Calculated properties

formula	symmetry	system	functional	remark	result
RuAl	Pm$\bar{3}$m, #221	randomly distributed substitutional Mo on Al sites, mean over directions with stationary atoms, defect-to-lattice-site ratio 2.8:100, or 6% of the aluminum positions	PBEsol + Kubo-Greenwood	not checked against measurements	residual resistivity ρ$_0$ 14.9 uOhm cm; specific residual resistivity of the defects ρ$_0$/c 5.3 μΩ cm per % of sites
NH adsorbed on Co(0001)	-	simulation cell of 0.85 nm² in the surface plane	r2SCAN+rVV10//rev-vdW-DF2	not checked against measurements	E$_f$ per adsorbate at 1.2 nm⁻² (average, referenced to NH$_3$(g) and H$_2$(g)) -0.19 eV
perovskite compound SrTiO$_3$	-	epitaxial (111) film, -1% in-plane biaxial strain, P$\bar{1}$ symmetry, axes a$_{pc}$ ≤ b$_{pc}$ ≤ c$_{pc}$	DFT (LDA)	the same calculation in r2SCAN+rVV10 missed its lab check; functionals disagree on whether it's polar; the soft mode is very sensitive to the pseudopotentials; r2SCAN+rVV10 missed a lab check of how strain shifts anatase's soft mode; omits the quantum motion that keeps real SrTiO3 non-polar	soft-mode frequency ω$_s$ in the a direction 78 cm-1; soft-mode frequency (E ∥ b) 78 cm-1; soft phonon frequency for polarization along c 78 cm-1; soft-mode fraction of the ionic dielectric tensor component ε$_{ion}$,aa 0.59; Δε$_{soft}$/ε$_{ion}$ along b 0.58; relative contribution of the soft mode to the lattice dielectric constant along c 0.10
(2×1)-reconstructed Si$_{0.5}$Ge$_{0.5}$(100) surface with each dimer atom capped by a single H	-	band of the bend of SiH bonded to three Ge (one mode per cell), lateral cell size 1.2 nm²	r2SCAN+rVV10	one random arrangement of the alloy	ν̃_harm 607 cm-1; vibrational wavenumber in the harmonic approximation with hydrogen exchanged for deuterium 450 cm-1
CCNC(ads) → C2(ads) + CN(ads) on mixed-terminated (Al/Co) CoAl(110)	-	-	harmonic transition-state theory on r2SCAN+rVV10//rev-vdW-DF2	the same calculation in rev-vdW-DF2 missed its lab check on barriers; the program warned about an electronic state; the slab's lower magnetic state isn't used	base-10 logarithm of the per-site reverse rate constant in s⁻¹ at 300 °C and unit coverages 0.1
erbium-doped ZrO$_2$, monoclinic P21/c polymorph, 6.25% cation-site substitution, 1.56% of O sites vacant as compensation	-	stress-free, Zr$_{30}$Er$_2$O$_{63}$ SQS supercell, one configuration	r2SCAN+rVV10	not checked against measurements	average high-frequency dielectric constant ε$_∞$ 4.79
perovskite CaTiO3 with 3 La for Ca and 3 Al for Ti in 8 formula units	-	one quasi-random cell, stress-free, space group P1	DFT-PBEsol	not checked against measurements	lowest zone-centre optical mode frequency (40-atom cell, LO–TO splitting neglected) 80 cm-1; maximum zone-center optical frequency ω$_{max}$ for the 40-atom cell excluding LO-TO splitting 797 cm-1
free-standing HfO$_2$ slab (parent phase: polar orthorhombic Pca21, orientation: (001), cation layers: 6)	-	2 extra F⁻ on the positive face and 2 F in place of O on the negative per 26 Å² cell, polar c-axis, faces named by the as-cut polarization direction	LDA on r2SCAN+rVV10 geometries	not checked against measurements; the film left that phase as it relaxed, and what it became depends on the search	excess energy normalised to surface area, averaged over both sides, taking the crystal and free HF and H$_2$O at 0 K as zero -0.081 J/m2; total energy referenced to the monoclinic (P21/c) bulk crystal and isolated HF and H$_2$O at T = 0 K 26.6 meV per cation; vacuum level of the positively polarized surface relative to the negatively polarized surface 0.00 eV
bare W(110)	-	Ta atom (in C8H24N4Ta; bonded to 4 N, and to 2 W of the surface) of reacted Ta(NMe2)5 (split into C8H24N4Ta (on W) and C2H6N (on W)), coverage 0.88 per nm²	r2SCAN ΔSCF on r2SCAN+rVV10 geometries	not checked against measurements; other products may be lower; less sure for a transition metal in a compound	core-level Ta 4f7/2 binding-energy shift (relative to Ta bonded to 5 N in gaseous Ta(NMe2)5, after adding the adsorbate-free surface's work function) -1.00 eV; initial-state part of the Ta 4f7/2 shift (relative to Ta bonded to 5 N in gaseous Ta(NMe2)5, after adding the adsorbate-free surface's work function) 1.68 eV; final-state (screening) part of the Ta 4f7/2 shift (relative to Ta bonded to 5 N in gaseous Ta(NMe2)5, after adding the adsorbate-free surface's work function) -2.68 eV
amorphous oxide with a metal composition of In:Ga:Zn = 2:1:1	-	O atom (of a hydroxyl; neighbours In at 2.07 Å (which has 5 O), Zn at 2.15 Å (4 O); H at 0.976 Å; 0.98 Å from the defect) at an O vacancy holding two H (charge +2; as one H on metal and a hydroxyl; the missing O was bonded to 2 In and 2 Zn; nearest metals Zn at 1.9 Å, In at 2.2 Å, In at 2.2 Å, Zn at 2.6 Å and Zn at 3.5 Å)	DFT (r2SCAN)	not checked against measurements; a learned potential made the glass; without the cell's charged background, about 0.2 eV higher per unit of positive charge; with the core hole its sign may differ	ΔE$_B$(O 1s, initial state) with respect to the pristine-film O average 0.60 eV; O 1s binding energy shift without final-state effects, relative to the same atom in the absence of the defect 0.71 eV
2H-WS$_2$	P6$_3$/mmc, #194	substitutional Cl impurity at the S site	r2SCAN+rVV10	-	Bader charge of the Cl atom in charge state +1 -0.52 e; Bader charge of the Cl atom in charge state 0 -0.56 e; Bader charge of the Cl atom in charge state -1 -0.57 e
amorphous gallium-zinc oxide (5:1 Ga:Zn)	-	O atom (bonded to 2 Ga and 1 Zn; to 3 Ga without the defect; 2.91 Å from the defect) at an O vacancy holding one H (charge +1; as H on metal; the missing O was bonded to 3 Ga; nearest metals Ga at 1.8 Å, Ga at 2.0 Å, Ga at 2.0 Å, Zn at 3.2 Å and Ga at 3.4 Å)	DFT (r2SCAN)	such values missed their lab check; a learned potential made the glass; includes a lasting rearrangement of the glass	C_Q (e²qQ/h) of ¹⁷O -5.87 MHz; electric-field-gradient (EFG) asymmetry η 0.68
bilayer of H-WSTe (S-W-Te from the bottom) on MoSe2 in AbA BcB stacking	-	atomic planes listed from the bottom, A/B/C for anions, layers strained to share one in-plane unit cell	rev-vdW-DF2 with spin-orbit coupling	not checked against measurements	valence band edge E$_v$ at the zone centre relative to the vacuum above the top surface -3.873 eV; layer-projected weight of the valence band maximum (VBM) on layer 1 from the bottom 48 %; layer-projected weight of the valence band maximum (VBM) on layer 2 from the bottom 52 %; E$_{CBM}$(0.56 Γ→K) − E$_{vac}$ (top side) -3.346 eV; CBM weight on layer 1 from the bottom 7 %; CBM weight on layer 2 from the bottom 93 %
single V atom on freestanding pristine monolayer MoSe$_2$ in the 1H phase	-	at the first-order saddle point of the penetration path	r2SCAN+rVV10	the top is a crossing of two electronic states	normal distance to the central plane of the 2D layer 1.83 angstrom; Q$_B$(V) 1.04 e; μ_V (Hirshfeld) 1.48 μB; total spin moment of the cell 1 μB; minimum V–Mo distance 2.28 angstrom; minimum V–Se distance 2.30 angstrom
hcp Ru	P6$_3$/mmc, #194	S on a lattice site	DFT (r2SCAN)	the same calculation in PBEsol missed its lab check	relaxation volume 1.6 Å3; formation energy sensitivity to equibiaxial tensile strain in the (001) plane, ∂E$_{form}$/∂ε 6 meV/%; ∂E$_{form}$/∂ε for [100] uniaxial loading with free lateral relaxation, tensile strain positive 2 meV/%
bixbyite In$_2$O$_3$	Ia$\bar{3}$, #206	substitutional vanadium impurity at the In site, 6-fold O-coordinated In site, mean distance 2.19 Å, total magnetic moment 0 μB for q = +2 and 1 μB for q = +1	HISS + one-dimensional multiphonon theory with HSE06 coupling	the host also self-traps holes; the repulsion is overstated; such values missed their lab check badly, and real capture can be far faster	direct non-radiative multiphonon capture cross-section for holes at 300 K, defect initially in charge state +1 6.3e-22 cm²
amorphous InGaZnO4 of low density (5.53 g/cm³)	-	Zn atom (bonded to 4 O at 1.91 to 2.06 Å), defect-free, quenched sample 6	HSE06 on r2SCAN geometries	such values missed their lab check; a learned potential made the glass	⁶⁷Zn quadrupole coupling constant (C_Q) -24.8 MHz
OH-terminated amorphous SiO$_2$ (4.1 OH nm⁻²)	-	reaction Mo(PhEt)2 → Mo(PhEt)* + PhEt (Mo(PhEt)2 = bis(ethylbenzene)molybdenum), lateral cell area: 1.45 nm²	HSE06-D3(BJ)//r2SCAN+rVV10	not checked against measurements; one patch of a glass that a learned potential made; the slab has a lower form	E(separated products) − E(separated reactants) 1.51 eV
bulk SiGe (F-43m) in which Ga substitutes for 6.25% of the Ge (N_Ga = 1.5×10²¹ cm⁻³)	-	ordered alloy, periodic dopants in charge state q = 0, undoped lattice parameters from r2SCAN, w/o SOC	HSE06 on r2SCAN geometries	this method missed its lab check	hole optical effective mass 0.344 m0; bare plasma energy 2.42 eV
Ni$_{13}$In$_9$	C2/m, #12	r2SCAN-optimized geometry with lattice parameters b < c < a	LAK + Boltzmann transport with a constant mean free path	the same calculation in r2SCAN missed its lab check	single-band carrier concentration at 295 K from the absolute value of the mean R$_H$ 7.56 ×10²² cm⁻³; μ$_H$(295 K) per nm of mean free path 0.460 cm² V⁻¹ s⁻¹
Ni$_2$Si	Pnma, #62	Ni vacancy, Wyckoff 4c site of Ni, shortest interatomic distance 2.32 Å (to Si)	r2SCAN + defect scattering theory	not checked against measurements	direction-averaged residual resistivity per atomic percent in the dilute limit 10.2 μΩ cm per at.%; dilute-limit defect resistivity per at.% for current along a 9.81 μΩ cm per at.%; residual resistivity increase per at.% of defects along [010], dilute limit 9.96 μΩ cm per at.%; dilute-limit defect resistivity per at.% for current along c 10.9 μΩ cm per at.%
beta-Ga2O3	C2/m	Mn on Ga's site, on the Ga site with 6 O neighbours at a mean 2.00 Å, net spin 4 μB at charge 0 and 5 μB at charge -1	DD-r2SCAN	such barriers missed their lab check, and real ones can be far lower	E$_b$,n (classical, CC diagram, q = 0 before capture) 0.00 eV; Marcus barrier for electron capture in charge state 0 0.01 eV
bond-breaking step that turns adsorbed Al(CH$_3$)$_3$Cl into adsorbed Al(CH$_3$)$_3$ plus chlorine adatom on Al/Ni-terminated NiAl(110)	-	-	harmonic transition-state theory on rev-vdW-DF2	this method missed its lab check on barriers; only an estimate, as no saddle converged	base-10 logarithm of the forward reaction rate constant in s⁻¹ at 200 °C 11.5; base-10 logarithm of the forward reaction rate constant in s⁻¹ at 300 °C 11.9; base-10 logarithm of the forward reaction rate constant in s⁻¹ at 400 °C 12.3; base-10 logarithm of the per-site reverse rate constant in s⁻¹ at 300 °C and unit coverages 9.9
amorphous SiOCN with 11% H (modelled as Si40O40N18C10H14)	-	reaction Si-N + H2O → Si-OH + H-N of one molecule with one Si-N bond, mean over 3 typical bonds	r2SCAN+rVV10	barely checked against measurements; the glass is a bond-switching model; probably about 0.2 eV too low, to judge by coupled cluster on molecules; at some sites the attacked bond doesn't fully break; at some sites a higher saddle may lie on the way	activation energy relative to the molecule's lowest-energy state next to the bond 1.94 eV